Computed values

## Y3Pt3InSb2 (Imm2), (100)-oriented surface
r²SCAN results
E_vac − EF: 3.66 eV

## SrTcO3 (P63/mmc)
r²SCAN with the gap of HSE06, with independent particles results
film extinction coefficient at 365 nm: 1.33
n_film(365 nm): 3.34

## kagome iron monostannide (P6/mmm), (30-31)-oriented surface
r²SCAN results
γ_surf: 1.11 J/m^2

## Ta3Ge (Cmcm), (111)-oriented surface
r²SCAN results
E_vac − EF: 3.59 eV